DFT results

Formula; Space group; Case; Theory; Remark; Result
orthorhombic CaGaLaO4; Pnma; -; r2SCAN; -; "density 4.80 g/cm³; energy above competing phases -15 meV/atom; cohesive energy 5.94 eV/atom"
monoclinic AgAuSe(11-1) surface; C2/m; -; r2SCAN; -; surface energy 0.26 J/m²
hexagonal GeLiNi; P63/mmc; -; r2SCAN; -; formation energy -0.34 eV per atom
KNa3Pt4As4S8; P1; -; r²SCAN+rVV10; -; magnetic moment 0.00 μB per atom
orthorhombic Ir2W; Cmcm; -; r2SCAN; -; "density 21.53 g/cm³; energy above competing phases 23 meV/atom; cohesive energy 7.75 eV/atom; states at Fermi level 0.59 per eV per atom"
tetragonal Al3GaSb4; I-42m; -; r2SCAN; -; magnetic moment 0.00 μB per atom
Cu5Sb2; R-3m; -; r2SCAN; -; volume 17.9 Å³ per atom
orthorhombic Ba2S4Ti(001) surface; Pnma; slab: large; the study of adsorption in HSE06+D4 (starting from r²SCAN's structures); -; adsorption energy of H by HSE06+D4 0.75 eV
triclinic Bi12O36Sc10SrZr; P1; -; r2SCAN; -; bulk modulus 93 GPa
monoclinic Ag4Ba3; C2/m; -; r²SCAN+rVV10; -; "shear modulus 12 GPa; Young's modulus 32 GPa"
Sr2Nb2O7; Cmc21; -; r2SCAN; -; "shear modulus 62 GPa; Young's modulus 155 GPa"
monoclinic Co11CuFO11; C2/m; -; r²SCAN+U; -; magnetic moment 0.00 μB per atom
BaIrAs3; I4mm; (100) surface; r2SCAN; -; surface energy 0.53 J/m²
monoclinic As2O5Ti; P21; neutral vacancy on the oxygen sublattice; HSE06; -; change of the net moment by a vacancy 0.00 μB
PdAg4Au7; P3m1; -; r2SCAN; -; magnetic moment 0.00 μB per atom
Li3Ag2Sc3In2O10; P-3m1; -; evGW0 from r²SCAN; -; least direct gap by evGW0 4.71 eV
rhombohedral C3N6Si2; R-3c; -; HSE06; -; formation energy -0.11 eV per atom
Pr6OsBr10; P-1; -; r²SCAN+rVV10; -; formation energy -1.80 eV per atom
Cu2MgGeSe4; I-42m; interstitial H; r²SCAN+rVV10, against HSE06's band edges; -; formation energy of interstitial H⁺ at the valence-band top 1.11 eV
rhombohedral H6SiC2P2O6; R-3; -; r²SCAN+rVV10; -; formation energy -1.43 eV per atom
Fe6O7; C2; (001) surface; r²SCAN+U+rVV10; -; ionization energy 4.56 eV
Lu15UW7SbO48; P1; -; r²SCANh; -; volume 12.1 Å³ per atom
orthorhombic AuS2Tm; Pnma; -; HSE06; 4f levels left out; computed band gap 3.00 eV
MoPt2-type Pt2V; Immm; -; r2SCAN; -; "largest atomic moment 1.11 μB; magnetisation 0.00 T; size of the spin polarisation at Fermi level 0.00 %; lead of parallel spins over the best other order -53 meV per magnetic atom"
monoclinic Cd30S11Se21Sn; Cm; -; r²SCAN+rVV10; -; volume 27.3 Å³ per atom
monoclinic Cu2GaO4Sc; C2/c; substitutional nitrogen impurity at the oxygen site; the study of a defect (r²SCAN, along one configuration coordinate); -; "room-temperature width of the acceptor's emission band 0.44 eV; defect's Huang-Rhys factor 7.2"
rhombohedral GeNa4P4Sn3; R3m; -; HSE06; -; computed least direct gap 1.55 eV
Ni6As7; P-6m2; -; r2SCAN; -; bulk modulus 135 GPa
Ag7MgBeAl7Te16; P2; (11-1) surface; r2SCAN; -; surface energy 0.35 J/m²
V3Mn4Al; Im-3m; -; r2SCAN; -; bulk modulus 103 GPa
triclinic Al7AsCaCdMn11O48Si11; P1; neutral vacancy on the oxygen sublattice, O-rich growth conditions; r²SCAN+U; -; formation energy 2.54 eV
rhombohedral CaSnTe2; R-3m; -; the study of doping limits (r²SCAN+rVV10, against HSE06's band edges); -; "p-type doping limit above the valence-band top -0.72 eV; n-type doping limit below the conduction-band bottom 1.14 eV"